DFT results

the reaction cyclo[CH2CH2CH2CH2CHCH]* → cyclo[CH2CH2CH2CHCHCH]* + H* on Ru/Si-terminated CsCl-type RuSi(110) by r2SCAN+rVV10//rev-vdW-DF2 (remark: not checked against measurements) => reaction energy (each species adsorbed separately) 0.36 eV
(-111)-oriented monoclinic HfO2 after surface hydroxylation (2.3 × 10¹⁴ terminal and 2.3 × 10¹⁴ bridging OH groups/cm²), C atom (in C2H7HfNO; bonded to 3 H and N; one of 2 alike) of the adsorbed product of the step (O)2Hf(NMe2)2* + H2O → (O)2Hf(NMe2)(OH)* + HNMe2 (earlier: Hf(NMe2)4 binds at O-H and loses NMe2 as HNMe2, then the grafted group loses NMe2 as HNMe2 to another O-H), θ = 0.76 nm⁻² by r2SCAN on r2SCAN+rVV10 geometries (remark: the product may have lower forms) => Bader charge of C (ground state) 0.28 e, Bader charge of C (with the core hole, counting its charge) -0.80 e, adsorbate's gain of Bader electrons with the core hole (which overstates the charge transfer) 0.18, range of the initial-state C 1s shifts over the like atoms (highest less lowest) 0.27 eV
clean Ru(0001) surface, reaction MoCl5 → MoCl5* (between the inhibitors) at a full inhibitor layer of acetylacetone (enol) (bound by Hacac → C5H7O2* + ½ H2; 2.5 per nm²), slab cell with a surface area of 1.57 nm² by r2SCAN+rVV10 (remark: not checked against measurements; the adsorbed precursor is ionized, so this holds only at about one per cell; the inhibitors move aside, over an unknown barrier; the top may be a constrained point on the way into the layer) => activation barrier (from the adsorbed state) 0.55 eV
nickel disilicide in Fm-3m, cubic, off-center substitutional H at the Si site by DFT-r2SCAN (remark: the real crystal may never be dilute in its defects) => relaxation volume (192-site supercell) -6.4 Å³, distance from the defect atom to the nearest Ni atom 1.57 Å, displacement of the H defect atom from the center of its site 1.10 Å, Bader charge of the H defect atom -0.41 e
p(2×2) asymmetric-dimer reconstruction of clean Si(100), surface Si atom (bonded to 3 Si, and to O of the adsorbate; 0.4 Å below the adsorbate-free surface's top heavy atom; one of 2 alike) beside intact adsorbed SO2, θ = 0.85 nm⁻² by PBEsol ΔSCF on r2SCAN+rVV10 geometries (remark: its lab check passed, but had no case like this) => core-level Si 2p3/2 binding energy (from the vacuum level of the adsorbate-free surface, calibrated to one measured line) 104.90 eV, core-level Si 2p3/2 binding-energy shift (relative to the substrate's own line) 0.56 eV
anion dissociation (SiOCl⁻ → SiCl + O⁻, gas phase) by ωB97M-V//ωB97X-D3(BJ) (remark: not checked against measurements) => dissociation energy at 0 K 7.30 eV
methylated amorphous SiO2 (a model of SiOCH), with 2.8 Si-CH3 and 1.4 OH per nm², tricarbonyl(2,3-dimethylbutadiene)ruthenium adsorbed on a full inhibitor layer of acetic acid (bound by AcOH + OH* → C2H3O2* + H2O; 0.7 per nm²), 1.45 nm² cell by transition-state theory on optB88-vdW//r2SCAN+rVV10 (remark: not checked against measurements; one patch of a glass that a learned potential made; the slab may have a lower form; with estimated vibrations) => log10 of the rate constant of molecular desorption in s⁻¹ (150 °C) 9.8, log10 of the rate constant of molecular desorption in s⁻¹ (250 °C) 11.5, log10 of the rate constant of molecular desorption in s⁻¹ (350 °C) 12.6
the third transition state in the aqueous cleavage of the Sn-O bond of Sn(OH)3-OZn(OH)(H2O)2 (a cluster model of an oxide of In, Ga, Zn or Sn, such as IGZO or ITO) by HF2⁻, 3 further explicit waters, etchant at 1 mol/L, a path on which the metal first binds the new group; at this point: Sn-O breaks by ωB97M-V/SMD//B3LYP-D4 => Sn-O Wiberg bond order (bond to the leaving group) 0.04, intrinsic atomic orbital charge on the central Sn 1.99 e, intrinsic atomic orbital charge on the leaving O -0.83 e
cubic diamond (carbon), O on a lattice site (O_C), defect charge -1, spin moment 1 μ_B, phonon-electron scattering not included by r2SCAN + T-matrix and Boltzmann transport (remark: this method missed its lab check on dopants that give free carriers; leaves out scattering by the defect's spin or reorientation; rough, as its spin state depends on the k-points) => threshold defect concentration (lowering the lattice thermal conductivity at 300 K by 10%) 1.8e+18 cm⁻³, threshold defect concentration (lowering the lattice thermal conductivity at 300 K by 50%) 2.6e+19 cm⁻³
Si28B24N54C8H10 model of amorphous SiBCN with 8 at.% hydrogen, reaction B-N + NH3 → B-NH2 + H-N of one molecule with one B-N bond, for one 1.45 Å bond taken as typical, between an attacked B with 2 N and 1 C nearest neighbours and a leaving N with 1 B and 2 Si at 104° and 116° to the bond by r2SCAN+rVV10 (remark: the glass is a bond-switching model; other bonds change too; this glass's gap and easiest reactions may be those of defects) => zero-point correction to the energy of the molecule beside the bond before it reacts (relative to the free gas and the empty glass) 0.16 eV
ion-pair production in the gas phase (e + CuCl(C2H4) → Cu(C2H4)⁺ + Cl⁻ + e) by PBE0-D3(BJ)//ωB97X-D3(BJ) (remark: not checked against measurements) => thermochemical threshold energy at 0 K 7.50 eV
t-ZrO2 (110) slab in vacuum (P42/nmc, 6 cation layers), indexed with a = 3.6 Å, b = 3.6 Å, c = 5.2 Å, no adsorbates by r2SCAN+rVV10 (remark: not checked against measurements) => energy of the crystal that it was cut from relative to the bulk monoclinic (P21/c) phase 60.9 meV per cation
LaGa2 in P6/mmm, hexagonal, r²SCAN geometry by r2SCAN + spin-orbit coupling + Boltzmann transport with a constant mean free path (remark: the same calculation in r2SCAN missed its lab check; the lattice has imaginary phonons at 295 K in one or more functionals; a component's sign depends on the scattering that is assumed) => ordinary weak-field Hall coefficient at 295 K (negative if electron-like) (field along a) 1.16 ×10⁻¹⁰ m³/C, ordinary weak-field Hall coefficient at 295 K (negative if electron-like) (field along c) -1.19 ×10⁻¹⁰ m³/C, ordinary weak-field Hall coefficient at 295 K (negative if electron-like) (averaged over directions) 0.378 ×10⁻¹⁰ m³/C
Rh(cyclo[CCHCHCHCH])(cod) adsorbed on Rh(211), cod: 1,5-cyclooctadiene by rev-vdW-DF2 => net Bader charge on the adsorbate -0.21 e, work function change on adsorption (one adsorbate per 1.78 nm²) -0.84 eV, highest harmonic wavenumber of the adsorbate 3103 cm-1
BaTiO3 in the perovskite structure with 1 vacant Ba site and 1 vacant O site for every 8 formula units, minimum-energy configuration among those sampled, fully optimized, Cm symmetry, a ≤ b ≤ c in pseudocubic notation by DFT-PBEsol (remark: not checked against measurements; includes local shifts around the defects) => mean polar displacement of Ti along a 0.035 Å, mean polar displacement of Ti along b 0.035 Å, mean polar displacement of Ti along c 0.129 Å
non-crystalline Si3N4 with 4.3 surface NH2 and 4.3 surface NH per square nanometer, RuO4 adsorbed on a full inhibitor layer of benzotriazole (bound by benzotriazole + NH2* → C6H4N3* + NH3; 3.4 per nm²), slab cell with a surface area of 1.16 nm² by r2SCAN+rVV10 (remark: one patch of a glass that a learned potential made; the slab has a lower form) => shortest distance from the molecule's O to the surface's Si 2.83 Å, height of the precursor's Ru above the undisturbed layer's top heavy atom -2.7 Å, net Bader charge of the adsorbed molecule -0.21 e
solid Ni(C13H14) (C13H14 has SMILES c1c[cH-]c(CCCc2ccc[cH-]2)c1), molecular crystal, space group P21/c, 4 formula units per primitive cell by rev-vdW-DF2 (remark: this method missed its lab check on differences between like compounds; this functional's sublimation energies depend on the pseudopotentials) => static sublimation energy (no vibrations) 98.9 kJ/mol, sublimation enthalpy at 298 K (estimated as the static energy minus 2RT) 94.0 kJ/mol, energy to separate the crystal into unrelaxed molecules 100.4 kJ/mol, energy change of a free molecule on relaxing from its shape in the crystal -1.4 kJ/mol
clean TiN(100) surface, reaction TiCl4 → TiCl3* + Cl* at a full inhibitor layer of bis(dimethylamino)dimethylsilane (bound by SiMe2(NMe2)2 → SiC4H12N* + C2H6N*; 1.1 per nm²), less one molecule per cell,, 1.78 nm² surface unit cell, gas-phase pressure of 10 Pa by transition-state theory on optB88-vdW//r2SCAN+rVV10 (remark: not checked against measurements; its electronic state is in doubt; the product can fall back, so it assumes a further step that takes 1 s; with estimated vibrations) => log10 of the net rate per site in s⁻¹, ignoring competing reactions (150 °C) -11.0, log10 of the net rate per site in s⁻¹, ignoring competing reactions (250 °C) -8.8, log10 of the net rate per site in s⁻¹, ignoring competing reactions (350 °C) -7.2
single gas-phase pair of neutral Ca and I atoms, zero of energy at infinitely separated atoms, lowest electronic state obtained by scalar-relativistic r2SCAN (remark: not checked against measurements) => interaction energy (0.6 Å apart) 1044.5 eV, interaction energy (0.7 Å apart) 624.8 eV, interaction energy (0.8 Å apart) 400.8 eV, interaction energy (0.9 Å apart) 269.2 eV, interaction energy (1 Å apart) 185.8 eV, interaction energy (1.1 Å apart) 128.6 eV
the gas-phase reaction BiH2(NEt2) → BiH3 + EtN=CHMe by transition-state theory on ωB97M-V//PBE0-D3(BJ) (remark: not checked against measurements) => log10 of the high-pressure rate constant in s⁻¹ (200 °C) -14.0, log10 of the high-pressure rate constant in s⁻¹ (300 °C) -9.1, log10 of the high-pressure rate constant in s⁻¹ (400 °C) -5.7
gas-phase dissociative electron attachment e⁻ + GeMe3(OPh) → GeMe3⁻ + OPh by B2GP-PLYP-D3(BJ)//ωB97X-D3(BJ) (remark: not checked against measurements; spin-contaminated) => thermochemical threshold energy at 0 K 2.45 eV
bare Cu(111) against SiOCH (modelled by methylated amorphous SiO2 with 2.8 Si-CH3 and 1.4 OH per nm²), initial uptake of RuO4 after the inhibitor butylphosphonic acid (100 Pa; a full layer wherever it stays), partial pressure of the precursor: 10 Pa by transition-state theory on rev-vdW-DF2//r2SCAN+rVV10 (no better than guessing on published processes) (remark: this method missed its lab check on sticking probabilities; first steps on ideal surfaces, not a film's selectivity; one patch of a glass that a learned potential made; the slab may have a lower form; this approach missed its lab check on selectivity; uptake on Cu(111) may be too low; uptake on SiOCH may be too low) => log10 of the uptake rate on Cu(111) over that on SiOCH (150 °C) -1.4, log10 of the uptake rate on Cu(111) over that on SiOCH (250 °C) -1.2, log10 of the uptake rate on Cu(111) over that on SiOCH (350 °C) -0.5
first-formed intermediate in the aqueous reaction of HF2⁻ with the SiGeSn model cluster SiH3-SnH3 that breaks the silicon–tin bond, 3 further explicit waters, etchant at 1 mol/L, associative path; at this point: adduct by ωB97M-V/SMD//B3LYP-D4 => Si-Sn Wiberg bond order (bond to the leaving group) 0.44, intrinsic atomic orbital charge on the central Si 0.88 e, intrinsic atomic orbital charge on the leaving Sn -0.03 e, Si-F Wiberg bond order (new bond) 0.46
rutile germanium oxide, substitutional N impurity at the O site (N_O), charge +2, spin 1/2, about C1 symmetry, nucleus: N with 1 O at 1.41 Å and 2 Ge at 1.86 to 2.04 Å, part of the defect and with the most spin by r2SCAN on HSE06 geometries (remark: this charge is never the stable one; in a test radical the isotropic part was over 25% off the all-electron value) => isotropic ¹⁴N hyperfine coupling a 69.2 MHz, axial ¹⁴N hyperfine coupling b (A∥ = a + 2b) 42.4 MHz